Computed values

crystal; symmetry; case; theory; volume [Å³ per atom]
orthorhombic Ba3Sr3Zn2CdSn3; Imm2; -; r²SCAN50+SOC; 35.0
rhombohedral Ni5CuIn2; R-3m; -; r2SCAN; 12.8
half-Heusler HfPtPb; -; -; vdW-DF3-opt2; 22.1
monoclinic Sb2STe2; P2/m; -; r²SCAN+D3(BJ); 30.0
orthorhombic VNiSi; Pnma; +2.4% axial strain in the [001] direction; r2SCAN; 12.1
monoclinic Hf2PtNi; P2_1/m; -; PET-OMat-S (machine-learned potential); 17.6
Na2Sc2As2O; I4/mmm; -; r²SCAN+rVV10; 19.7
Ni2PdSn; Ama2; at 4 GPa; PET-OMAD-S (machine-learned potential); 13.3
triclinic CdHgGe2P3As; P1; -; r2SCAN; 23.1
monoclinic Ti3Co2Ni; C2/c; -0.75% axial strain in the [001] direction; r2SCAN; 13.2
tetragonal Zr5WZn2; I4/mmm; under biaxial strain of -2% in the (110) plane; r2SCAN; 19.4
trigonal W3S2Se2Te2; P3m1; under biaxial strain of -1% in the (0001) plane; HSE06+D3(BJ); 19.7